With LAK, we obtain for a neutral vacancy on the S sublattice (V<sub>S</sub>) in a sheet of ordered Sn<sub>0.5</sub>Ge<sub>0.5</sub>S<sub>2</sub> (24-site supercell) (remark: doubtful) a CBM depth below vacuum of 5.31 eV.

Calculations on the (11-20) surface of In2AlSb3 (P3m1) (9.1 Å film) with HSE06@PBE yield a CBM depth below vacuum of 3.64 eV.

With PBE+D3(BJ), we obtain for a two-dimensional (2D) nanosheet of monoclinic S1 Se5 Sn3 (Cm, #8) (number of layers: 1) (remark: doubtful) a CBM depth below vacuum of 5.14 eV.

Calculations on the (100) surface of BiSbSe3 (Pnma) (5.8 Å film) with PBEsol+D3(BJ) yield a CBM depth below vacuum of 4.39 eV.

Measurements on ZnTe (F-43m) find an electron affinity of 3.5 eV (approximate value). With RPBE+D3(BJ), we obtain for the (110) surface of ZnTe (F-43m) (10.9 Å film) a CBM depth below vacuum of 3.40 eV.

With rev-vdW-DF2, we obtain for a two-dimensional (2D) nanosheet of hexagonal Mo1 Se1 Te1 (P6<sub>3</sub>mc, #186) (2L) (remark: doubtful) a CBM depth below vacuum of 4.96 eV.

With r²SCAN, we obtain for a two-dimensional (2D) nanosheet of rhombohedral Ge1 Sb2 Te4 (R3m, #160) (2L) (remark: doubtful) a CBM depth below vacuum of 4.12 eV.

Calculations on a two-dimensional (2D) nanosheet of monoclinic ordered MoS<sub>1.5</sub>Se<sub>0.5</sub> (P2<sub>1</sub>/m, #11) (3L) with LDA (remark: doubtful) yield a CBM depth below vacuum of 4.34 eV.

With r2SCAN+D3(BJ), we obtain for orthorhombic ordered Ge<sub>0.5</sub>Si<sub>0.5</sub>O<sub>2</sub> (010) (Cmmm, #65) (6.1 Å thick film) a CBM depth below vacuum of 4.96 eV.

Experiment gives the (110) surface of Ga1 Sb1 (F-43m) an electron affinity of 4.06 eV (single crystal, (110) face, photoelectric threshold minus gap). With LDA, we obtain for Ga1 Sb1 (110) (12.8 Å thick film) a CBM depth below vacuum of 4.28 eV.

Calculations on a two-dimensional (2D) nanosheet of trigonal S1 Se1 Sn1 (P3m1, #156) (2L) with PBE0@PBE yield a CBM depth below vacuum of 4.99 eV.

With GGA-PBEsol, we obtain for the (010) surface of Sc2TiSiO7 (Cm) (13.1 Å film) a CBM depth below vacuum of 2.47 eV.

Calculations on monoclinic ordered Ga<sub>0.5</sub>Al<sub>0.5</sub>As (010) (Cm, #8) (4.0 Å thick film) with LDA yield a CBM depth below vacuum of 3.83 eV.

Calculations on a two-dimensional (2D) nanosheet of trigonal Pt1 S2 (P-3m1, #164) (3L) with optB88-vdW yield a CBM depth below vacuum of 5.00 eV.

Calculations on a (010) film of YScInN3 (about 7 Å thick (on the ordered crystal's own axes), with Ga for the outermost Y) with rev-vdW-DF2 yield a CBM depth below vacuum of 4.60 eV.

Calculations on a sheet of Zr8S12Te3Se with HSE06 yield a CBM depth below vacuum of 4.97 eV.